Simulation summary

- amorphous Al2O3 with 7.2 OH per 100 Å² of surface, reaction [C7H5O2]* + MoCl5 → Cl* + [C7H5O2]MoCl4* at a full inhibitor layer of benzoic acid (bound by PhCOOH + OH* → C7H5O2* + H2O; 4.5 per nm²), less one molecule per cell,, 1.11 nm² supercell: HSE06-D3(BJ)//r²SCAN+rVV10 (remark: not checked against measurements; a chelated product may be lower; a product has no bond to the surface, and might desorb; one patch of a glass that a learned potential made; other bonds change too; the slab has a lower form) reaction energy (from the separated reactants to the adsorbed products) 0.12 eV
- clean (0001) surface of ruthenium, reaction C4H11OSi* + H2 → SiMe3(OMe) + H* at a full inhibitor layer of methoxytrimethylsilane (bound by SiMe3(OMe) → SiC4H11O* + ½ H2; 2.5 per nm²), 1.57 nm² supercell: r²SCAN+rVV10 (remark: this method missed its lab check on layers' densities and losses; some of the layer's molecules broke further as it was packed) reaction energy (from the separated reactants to the adsorbed products) -0.64 eV, reaction energy (from the separated reactants to the separated products) 0.18 eV, desorption energy of the gaseous product 0.82 eV
- 2×1 reconstruction of the Si0.5Ge0.5 (100) surface terminated with one hydrogen per dimerized atom, reaction Si-H* + MoF6 → Si-F* + MoHF5, 1.22 nm² supercell: rev-vdW-DF2//r²SCAN+rVV10 (remark: not checked against measurements; one random arrangement of the alloy) reaction energy (from the separated reactants to the adsorbed products) -0.06 eV, reaction energy (from the separated reactants to the separated products) 0.30 eV, desorption energy of the gaseous product 0.36 eV
- H/Ge(100)-(2×1) at one H per dimer atom, reaction aniline → NHPh* + H* (by N-H scission), 1.28 nm² supercell: ωB97M-V//r²SCAN+rVV10 (remark: not checked against measurements) reaction energy (from the separated reactants to the adsorbed products, with the surface annealed) -0.11 eV
- clean distorted cubic-phase TaN(100), reaction C2H3O2* → C2H3O* + O* at a full inhibitor layer of acetic acid (bound by AcOH → C2H3O2* + ½ H2; 5.2 per nm²), 1.54 nm² supercell: RPBE//r²SCAN+rVV10 (remark: r2SCAN+rVV10 missed its lab check on layers' densities and losses; the ideal slab's distortion is peculiar to this cell; the products may lie far above their lowest places) reaction energy (to the adsorbed products) 1.83 eV
- amorphous HfO2 with 6.7 F per nm², reaction F* + HfCl4 → Cl* + HfFCl3 at a full inhibitor layer of aniline (bound by aniline → aniline*; 3.3 per nm²), 1.19 nm² cell: optB88-vdW//r²SCAN+rVV10 (remark: not checked against measurements; one patch of a glass that a learned potential made; the slab has a lower form) reaction energy (from the separated reactants to the adsorbed products) -0.67 eV, reaction energy (from the separated reactants to the separated products) 0.00 eV
- pristine C54-TiSi2(001), reaction Ru(PhEt)(Et-chd) → Ru(PhEt)* + Et-chd* (with further changes of bonds; Ru(PhEt)(Et-chd) = (1-ethyl-1,4-cyclohexadiene)(ethylbenzene)ruthenium), 1.57 nm² supercell: rev-vdW-DF2//r²SCAN+rVV10 (remark: not checked against measurements; other bonds change too; the slab has a lower form) reaction energy (from the separated reactants to the adsorbed products) -3.21 eV
- hydroxylated monoclinic ZrO2(-111), with 4.5 bridging OH per nm², reaction MoCl5 → MoCl4* + Cl* at a full inhibitor layer of trimethoxy(propyl)silane (bound by Si(nPr)(OMe)3 + H* → SiC5H13O2* + CH4O; 2.3 per nm²), less one molecule per cell,, 1.33 nm² cell: optB88-vdW//r²SCAN+rVV10 (remark: not checked against measurements; in the adsorbed product the ligand only bridges to the surface; other bonds change too) reaction energy (from the separated reactants to the adsorbed products) -3.10 eV
- pristine Si–Co–Si trilayer-terminated CoSi2(111), reaction Ru(tmm)(CO)3 → Ru(tmm)(CO)2* + CO* (Ru(tmm)(CO)3 = tricarbonyl(trimethylenemethane)ruthenium) at a full inhibitor layer of (dimethylamino)trimethylsilane (bound by SiMe3(NMe2) → SiC5H14N* + H*; 2.7 per nm²), less one molecule per cell,, 1.10 nm² supercell: rev-vdW-DF2//r²SCAN+rVV10 (remark: not checked against measurements) reaction energy (from the separated reactants to the adsorbed products) -1.45 eV
- TiN(111), with a full layer of O in the places of the next N, and H on one O in three, carrying the product of Ru(chd)(CO)3 → Ru(chd)(CO)2* + CO, reaction Ru(chd)(CO)2* + H2 → Ru(chd)(CO)(H2)* + CO, 0.93 nm² supercell: RPBE//r²SCAN+rVV10 (remark: not checked against measurements) reaction energy (from the separated reactants to the adsorbed products) 1.42 eV, reaction energy (from the separated reactants to the separated products) 1.29 eV, desorption energy of the gaseous product -0.13 eV
- clean (110) surface of tungsten, reaction C5H14NSi* → CH2* + C4H12NSi* at a full inhibitor layer of (dimethylamino)trimethylsilane (bound by SiMe3(NMe2) → SiC5H14N* + ½ H2; 2.0 per nm²), 1.48 nm² supercell: r²SCAN+rVV10 (remark: this method missed its lab check on layers' densities and losses; the products may lie far above their lowest places) reaction energy (to the adsorbed products) -0.30 eV
- hydroxylated hexagonal La2O3(0001), with 10.0 OH per nm², reaction O-H* + MoCl5 → O-MoCl4* + HCl, 1.20 nm² cell: r²SCAN+rVV10 (remark: not checked against measurements; the slab has a lower form; the surface has many forms, and lower ones may exist) reaction energy (from the separated reactants to the adsorbed products) -2.91 eV, reaction energy (from the separated reactants to the separated products) -2.77 eV, desorption energy of the gaseous product 0.14 eV